DFT results

Q: What does r2SCAN give for Sn substituting for Si in Zr2Rh3Si (R-3m) (1 in 4)?
A: The unit cell dimension a is 5.347 Å, the unit-cell parameter c is 11.86 Å, the average bond length at the dopant site (6 nearest neighbors) is 2.644 Å and the volume change per atom is 2.734 %.

Q: What does PBEsol give for La2Zn4SnGe3 (C222)?
A: The unit cell dimension a is 6.327 Å, the cell parameter along the b axis is 6.336 Å and the unit-cell parameter c is 10.06 Å.

Task: estimate the PBEsol result for Zr substituting for Hf in ScHfCoZn (P4mm) (12.5% Zr).
Answer: unit cell dimension a 3.173 Å, unit-cell parameter c 6.504 Å, average bond length at the dopant site (13 nearest neighbors) 2.905 Å and volume change per atom 0.143 %

Task: estimate the r2SCAN result for I_Se (site 5 of 5) in Mg3Cd3Se5Te (P3m1) (site fraction 1/20).
Answer: unit cell dimension a 4.371 Å, unit-cell parameter c 21.17 Å, average bond length at the dopant site (4 nearest neighbors) 2.971 Å and volume change per atom 2.106 %

Q: What does r2SCAN give for Zn substituting for Ag (site 1 of 2) in Ag3PSe4 (I-42m) (1 in 12)?
A: The unit cell dimension a is 5.876 Å, the unit-cell parameter c is 11.59 Å, the average bond length at the dopant site (4 nearest neighbors) is 2.521 Å and the volume change per atom is -0.388 %.

Task: estimate the r2SCAN result for Zn4STe3 (Cm).
Answer: unit cell dimension a 13.90 Å, cell parameter along the b axis 4.206 Å, unit-cell parameter c 7.267 Å and interaxial angle β in the conventional cell 100.2 deg

Task: estimate the PBEsol result for Ca substituting for Lu in Lu2MnSe4 (I41/amd) (1 in 8).
Answer: unit cell dimension a 7.958 Å, unit-cell parameter c 11.26 Å, average bond length at the dopant site (6 nearest neighbors) 2.877 Å and volume change per atom 0.001 %

Q: What does r2SCAN give for Ag2HgO4 (I41/a)?
A: The unit cell dimension a is 5.967 Å, the unit-cell parameter c is 10.13 Å, the ρ is 8.847 g cm⁻³, the avg. NN distance r_NN is 2.066 Å and the mean interatomic distance between silver and its 4 nearest neighbouring atoms is 2.000 Å.

Task: estimate the r2SCAN result for Rb2NiBr4Cl2 (I4/mmm).
Answer: unit cell dimension a 7.148 Å and unit-cell parameter c 10.34 Å

Q: What does PBEsol give for Ir_Ta in M'-type gadolinium tantalate (site fraction 1/4)?
A: The unit cell dimension a is 5.142 Å, the cell parameter along the b axis is 5.490 Å, the unit-cell parameter c is 5.341 Å, the average bond length at the dopant site (6 nearest neighbors) is 1.982 Å and the volume change per atom is 0.220 %.

Q: What does r2SCAN give for I_Te (site 2 of 2) in Nb2Te (C2/m) (site fraction 1/12)?
A: The unit cell dimension a is 14.76 Å, the cell parameter along the b axis is 3.564 Å, the unit-cell parameter c is 9.573 Å, the average bond length at the dopant site (6 nearest neighbors) is 2.928 Å and the volume change per atom is 0.187 %.

Task: estimate the r2SCAN result for RbKAuSb (Amm2).
Answer: unit cell dimension a 6.777 Å, cell parameter along the b axis 10.76 Å and unit-cell parameter c 7.921 Å

Task: estimate the r2SCAN result for ZrCo2BSi (I4mm).
Answer: unit cell dimension a 3.604 Å and unit-cell parameter c 9.007 Å

Task: estimate the rVV10 result for Cl_O in AgNCO (Cmcm) (dopant: Cl, 12.5%).
Answer: unit cell dimension a 3.661 Å, cell parameter along the b axis 11.51 Å, unit-cell parameter c 5.978 Å, average distance from the dopant site to its nearest neighbor 2.662 Å and volume change per atom 1.220 %

Q: What does r2SCAN give for Sr2HfPt4Ge3 (C222)?
A: The unit cell dimension a is 6.123 Å, the cell parameter along the b axis is 6.145 Å and the unit-cell parameter c is 10.79 Å.

Task: estimate the r2SCAN+D3(BJ) result for Sb substituting for Hf in 1T-HfSe2 (P-3m1) (1 in 9).
Answer: unit cell dimension a 3.775 Å, unit-cell parameter c 6.185 Å, average bond length at the dopant site (6 nearest neighbors) 2.738 Å and volume change per atom 0.897 %

Q: What does r2SCAN give for Al_Ge (site 4 of 8) in SnGe8Si (R3m) (site fraction 1/24)?
A: The unit cell dimension a is 4.054 Å, the unit-cell parameter c is 49.99 Å, the average bond length at the dopant site (4 nearest neighbors) is 2.466 Å and the volume change per atom is 0.089 %.

Task: estimate the r2SCAN result for ZrAu (P4/mmm).
Answer: unit cell dimension a 3.121 Å, unit-cell parameter c 4.015 Å, ρ 12.24 g cm⁻³, avg. NN distance r_NN 2.983 Å and minimum distance between any two atoms 2.983 Å

Q: What does rVV10 give for Mn_Sb in tetradymite-type Sb2SeTe2 (site fraction 1/14)?
A: The unit cell dimension a is 4.271 Å, the unit-cell parameter c is 30.08 Å, the average bond length at the dopant site (6 nearest neighbors) is 2.781 Å and the volume change per atom is -1.551 %.

Q: What does r2SCAN give for WPt14Pd (P4/mmm)?
A: The unit cell dimension a is 5.575 Å and the unit-cell parameter c is 7.847 Å.

Task: estimate the r2SCAN result for Zn_Al (site 2 of 3) in InAl5N4As2 (R3) (site fraction 1/10).
Answer: unit cell dimension a 5.986 Å, unit-cell parameter c 17.98 Å, average bond length at the dopant site (3 nearest neighbors) 2.157 Å and volume change per atom -1.755 %

Q: What does r2SCAN give for Sr3Fe2SnO9 (P-3m1)?
A: The unit cell dimension a is 5.530 Å, the unit-cell parameter c is 6.779 Å, the ρ is 5.895 g cm⁻³, the avg. NN distance r_NN is 2.085 Å and the mean interatomic distance between strontium and its 12 nearest neighbouring atoms is 2.766 Å.

Task: estimate the HSE06 result for MoInO4 (P21/c).
Answer: unit cell dimension a 7.461 Å, cell parameter along the b axis 5.228 Å and unit-cell parameter c 7.483 Å

Task: estimate the r2SCAN result for CaAu10Ag2 (P-1).
Answer: unit cell dimension a 5.625 Å, cell parameter along the b axis 7.127 Å and unit-cell parameter c 7.282 Å